DFT results

[DFT-PBEsol] tetragonal SrMgTiPt2 in I-4m2: calculated band gap = 0.00 eV
[r2SCAN+rVV10] tetragonal Sr2Pd3AuGa4 in P-4m2, neutral Au interstitial, 30-atom cell: density of states within about 0.4 eV of the Fermi level = 0.442 states/eV per atom
[SevenNet-0 (machine-learned potential)] SnSiGe2 in Pmc21, neutral Si-on-Ge antisite (site 2 of 2), 32-atom cell, from the pure elements: defect formation energy = 0.15 eV
[DFT-r2SCAN] trigonal Mg3Y3Ag2Zn in P31m: lattice constant a = 7.584 Å, lattice constant c = 4.188 Å
[DFT-HSE06] hexagonal Ti10Ge3Si3 in P-62m, neutral Ge vacancy, 32-atom cell, from the pure elements (remark: doubtful: it includes the strain energy of another functional's geometry): defect formation energy = 4.35 eV
[DFT-r2SCAN] rhombohedral Ba3MgLa3Se8 in R-3m, neutral antisite La on the Ba sublattice, 30-atom cell: mean outward shift of the defect site's first shell of neighbours = -0.143 Å, largest shift of a host atom = 0.174 Å
[AM05] monoclinic Ti2PdSi2 in C2/m, neutral antisite Si on the Pd sublattice, 30-atom cell, from the pure elements (remark: doubtful: it includes the strain energy of another functional's geometry): defect formation energy = 1.04 eV
[DFT (LDA)] orthorhombic Cd3STe2(1 0 0) surface in Imm2, 11.1 Å film: electron affinity = 4.47 eV
[BLYP] monoclinic Al2B2N3As(0 1 0) surface in Cm, 6.6 Å film: calculated smallest direct gap = 0.996 eV
[DFT (LDA)] tetragonal Ir2CuZn(1 1 0) surface in P4mm, 3.8 Å film: density of states within about 0.2 eV of the Fermi level = 1.256 states/eV per atom
[HSEsol] tetragonal AuGaSe2 in P42/m: calculated band gap = 3.34 eV
[DFT-PBEsol] triclinic La8Ga2Si in P-1: density of states within about 0.4 eV of the Fermi level = 1.062 states/eV per atom